We ran r2SCAN+rVV10//rev-vdW-DF2 on the dissociation of Al(N(CH3)2)Br2* into AlBr2* and N(CH3)2* on Al-terminated Al3Ti(110) (remark: this method puts whole depositions too far uphill) and found that its reaction energy (each species adsorbed separately) is 0.28 eV. We ran HSE06-D3(BJ)//r2SCAN+rVV10 on the reaction O-H* + SiMe2(NMe2)2 → O-SiMe2(NMe2)* + HNMe2 (SiMe2(NMe2)2 = bis(dimethylamino)dimethylsilane) on amorphous HfO2 surface with an OH density of 6.7 nm⁻² (1.19 nm² supercell) (remark: not checked against measurements; one patch of a glass that a learned potential made; other bonds change too) and found that its reaction energy (from the separated reactants to the separated products) is -0.82 eV and its desorption energy of the gaseous product is 0.60 eV. We ran rev-vdW-DF2//r2SCAN+rVV10 on the reaction Hacac → C5H7O2* + H* (by C-H scission; Hacac = acetylacetone (enol)) on clean (110) facet of Mo (1.12 nm² supercell) (remark: not checked against measurements) and found that its reaction energy (from the separated reactants to the adsorbed products, with the surface annealed) is -3.11 eV. When the reaction AlH3* → AlH2* + H* on Al/Ir-terminated IrAl(110) is calculated with optB88-vdW//rev-vdW-DF2 (remark: this method puts whole depositions too far uphill; a bond is so stretched that an adsorbate may be little more than its pieces), the reaction energy (each species adsorbed separately) is -0.23 eV. We ran r2SCAN on r2SCAN+rVV10 geometries on the reaction Si-O + H2O → Si-OH + H-O of one molecule with one Si-O bond in phosphosilicate glass (PSG) with P:Si = 1:8 (Si32P4O74 model) (breaking one 1.63 Å bond, chosen for its low saddle-point energy, between an attacked Si with 4 O ligands and a leaving O linking 2 Si at an angle of 126°) (remark: the same calculation in r2SCAN+rVV10 missed its lab check on reaction energies; the glass is a bond-switching model) and found that its reaction energy (from the free gas and the empty glass, negative if favourable) is -0.37 eV. We ran rev-vdW-DF2//r2SCAN+rVV10 on the reaction OH* + Hacac → acac* + H2O (Hacac = acetylacetone (enol)) on amorphous Al2O3 with 7.2 OH per nm² (1.11 nm² cell) (remark: not checked against measurements; one patch of a glass that a learned potential made; the slab has a lower form) and found that its reaction energy (from the separated reactants to the separated products, with the surface annealed) is -0.33 eV. When the reaction O-H* + Mo(NtBu)2(NMe2)2 → O-Mo(NtBu)(NHtBu)(NMe2)2* (Mo(NtBu)2(NMe2)2 = bis(tert-butylimido)bis(dimethylamido)molybdenum) on Cu2O(100) with 5.6 bridging OH per 100 Å² (model for the native oxide on copper) (1.43 nm² supercell) is calculated with HSE06-D3(BJ)//r2SCAN+rVV10 (remark: not checked against measurements), the reaction energy (from the separated reactants to the adsorbed products) is -1.53 eV. When the reaction CHNH* → CH* + NH* on N-terminated ε-TaN(10-11) is calculated with optB88-vdW//rev-vdW-DF2 (remark: not checked against measurements), the reaction energy (each species adsorbed separately) is -0.90 eV. When the reaction Al(hfac)(CH3)* → Al(CH3)* + hfac* on Cu(111) (hfac: hexafluoroacetylacetonate) is calculated with r2SCAN+rVV10//rev-vdW-DF2 (remark: this method puts whole depositions too far uphill), the reaction energy (each species adsorbed separately) is 1.52 eV. We ran optB88-vdW//r2SCAN+rVV10 on the reaction N-H* + Ru(dmpd)2 → N-Ru(dmpd)* + Hdmpd (Ru(dmpd)2 = bis(2,4-dimethylpentadienyl)ruthenium) on amorphous Si3N4 with 4.3 NH2 and 4.3 NH per nm² (1.16 nm² cell) (remark: not checked against measurements; its edge-sharing tetrahedra may be unusually reactive; one patch of a glass that a learned potential made; the slab has a lower form) and found that its reaction energy (from the separated reactants to the adsorbed products) is -0.46 eV, its reaction energy (from the separated reactants to the separated products) is 1.06 eV, its reaction energy (from the separated reactants to the separated products, with the surface annealed) is 0.92 eV and its desorption energy of the gaseous product is 1.52 eV. When the reaction MoCl5 → MoCl4* + Cl* (opening one of the surface's Si-O bonds) on a-SiO2 (4.1 Si-CH3/nm²) (1.45 nm² supercell) is calculated with rev-vdW-DF2//r2SCAN+rVV10 (remark: not checked against measurements; may include the release of crowding strain; one patch of a glass that a learned potential made; the slab may have a lower form), the reaction energy (from the separated reactants to the adsorbed products) is 1.23 eV. We ran rev-vdW-DF2 on the reaction RuCl2(CO)3* + AlH2* → RuCl(CO)3* + AlH2Cl* on Al-terminated RuAl(100) (remark: this method puts whole depositions too far uphill) and found that its reaction energy (each species adsorbed separately) is -0.97 eV. When the reaction RuCl4* → RuCl3* + Cl* on Ru(0001) is calculated with rev-vdW-DF2 (remark: this method puts whole depositions too far uphill), the reaction energy (each species adsorbed separately) is -0.07 eV. When the step in which adsorbed CH2NC(CH3)NC and adsorbed O react to give adsorbed CHNC(CH3)NC and adsorbed OH on Ir(111) is calculated with r2SCAN+rVV10//rev-vdW-DF2 (remark: not checked against measurements), the reaction energy (each species adsorbed separately) is 0.10 eV. We ran r2SCAN+rVV10//rev-vdW-DF2 on the reaction cyclo[CH(SiI2)CHCHCHCH]* → (Cp)* + SiI2* on Ru/Si-terminated CsCl-type RuSi(110) (remark: not checked against measurements) and found that its reaction energy (each species adsorbed separately) is 0.69 eV. When the etch step (*Ge)2(*SiCl)SiCl → the surface without it + SiCl2(g) (SiCl2 leaving, with its neighbour's Cl; Ge in place of two of the site's Si neighbours) on silicon (100)-(2×1) with a single chlorine on each dimer atom (1.18 nm² surface cell) is calculated with HSE06-D3(BJ)//r2SCAN+rVV10 (remark: not checked against measurements; for the first to leave a perfect terrace), the reaction energy (to the adsorbed products, before desorption) is 4.69 eV. We ran r2SCAN+rVV10//rev-vdW-DF2 on SiHI2* dissociation to SiHI* + I* on Si-terminated RhSi(011), a MnP-type structure indexed with b < a < c (remark: not checked against measurements) and found that its reaction energy (each species adsorbed separately) is -0.26 eV. When the reaction BH3(g) → BH2* + H* (dissociative adsorption) at the two atoms of one dimer (bare Ge and bare Ge) on clean strained Ge(001)-(2×1), ε∥ = −1.5% (2.48 nm² surface cell) is calculated with r2SCAN+rVV10 (remark: not checked against measurements; other bonds change too), the reaction energy (from the separated reactants to the product) is -1.49 eV. We ran r2SCAN+rVV10//rev-vdW-DF2 on the step in which adsorbed RhCl(CO)2 and adsorbed Al react to give adsorbed Rh(CO)2 and adsorbed AlCl on Rh(111) (remark: this method puts whole depositions too far uphill; the slab's lower magnetic state isn't used) and found that its reaction energy (each species adsorbed separately) is -0.79 eV. We ran r2SCAN+rVV10 on the etch step *AlCl + *Cl → AlCl2(g) (the Al is an adatom, and takes Cl from the terrace) on NiAl(110) with 4.3 Cl per nm² on its terrace (0.92 nm² cell) (remark: not checked against measurements) and found that its reaction energy (to the adsorbed products, before desorption) is -0.37 eV. We ran rev-vdW-DF2//r2SCAN+rVV10 on the reaction AsH3(g) → AsH2* + H* (dissociative adsorption; AsH2 goes to the Si atom and H to the Ge atom) at neighbouring atoms of two dimers in one row (bare Si and bare Ge) on clean Si(001)-(2×1) (2.36 nm² surface cell) (remark: not checked against measurements; a state with two lone dangling bonds may have a lower, spin-polarized form) and found that its reaction energy (from the separated reactants to the product) is -1.47 eV. When bond cleavage in Mo(NH3)(CO)* yielding Mo(NH2)(CO)* and H* on the Mo/N-terminated (001) facet of β-phase Mo2N is calculated with r2SCAN+rVV10//rev-vdW-DF2 (remark: this method puts whole depositions too far uphill), the reaction energy (each species adsorbed separately) is -0.82 eV. We ran r2SCAN+rVV10//rev-vdW-DF2 on the reaction Al(Cp)* → Al* + (Cp)* on Al-terminated θ-CuAl2(001) precovered with 10.9 Al per nm² (1.46 nm² cell) (remark: this method puts whole depositions too far uphill; the surface itself rearranges; an adsorbed state may be short-lived) and found that its reaction energy (each species adsorbed separately) is 0.00 eV. When the reaction Ti(CH3CH(CH3)O)3(NH)* → Ti(CH3CH(CH3)OH)(CH3CH(CH3)O)2N* on N/Ti-terminated TiN(100) is calculated with RPBE//rev-vdW-DF2 (remark: this method puts whole depositions too far uphill), the reaction energy (each species adsorbed separately) is 1.20 eV. We ran optB88-vdW//rev-vdW-DF2 on the breakup of surface-bound CH3CH2CH2C into surface-bound CH3CH2CHC and H fragments on (021)-oriented, Si-terminated C49 TiSi2 (crystal axes chosen so that a < c < b) (remark: not checked against measurements) and found that its reaction energy (each species adsorbed separately) is 0.30 eV. We ran rev-vdW-DF2 on *OOH → *OH + *O over W(110) (remark: not checked against measurements) and found that its reaction energy (each species adsorbed separately) is -5.48 eV. When the reaction W(CH3)6* + H* → W(CH3)5* + CH4* on Si-terminated tetragonal WSi2(112) is calculated with optB88-vdW//rev-vdW-DF2 (remark: this method puts whole depositions too far uphill), the reaction energy (each species adsorbed separately) is -0.91 eV. We ran RPBE//rev-vdW-DF2 on the reaction Ti(N(CH3)2)(Cp)* → Ti(N(CH3)2)* + (Cp)* on Si-terminated TiSi(210) (axes b < c < a) (remark: this method puts whole depositions too far uphill) and found that its reaction energy (each species adsorbed separately) is 1.35 eV. We ran RPBE//rev-vdW-DF2 on SiI3N(CH3)2(ads) → SiI2N(CH3)2(ads) + I(ads) on Si-terminated Mo3Si(110) (remark: not checked against measurements; an adsorbate has partly split) and found that its reaction energy (each species adsorbed separately) is -1.76 eV. We ran optB88-vdW//rev-vdW-DF2 on SiCl3F* dissociation to SiCl2F* + Cl* on the CoSi(100) surface exposing both Co and Si (remark: not checked against measurements) and found that its reaction energy (each species adsorbed separately) is -1.10 eV. We ran optB88-vdW//rev-vdW-DF2 on the step in which adsorbed CH3CC and adsorbed O react to give adsorbed CH2CC and adsorbed OH on Ni(111) (remark: not checked against measurements) and found that its reaction energy (each species adsorbed separately) is 0.43 eV. We ran optB88-vdW//rev-vdW-DF2 on the reaction AlH(CH3)2I* → Al(CH3)2I* + H* on Al-terminated Al3Ta(110) (remark: this method puts whole depositions too far uphill) and found that its reaction energy (each species adsorbed separately) is 0.18 eV.